DFT results

| compound | case | method | remark | reaction energy (each species adsorbed separately) [eV] |
|---|---|---|---|---|
| scission of surface-bound (CH3)2NNH2 into surface-bound N(CH3)2 and NH2 on Ir(111) predosed with F to 9.7 atoms/nm² | supercell area of 1.03 nm² | optB88-vdW//rev-vdW-DF2 | not checked against measurements | -0.35 |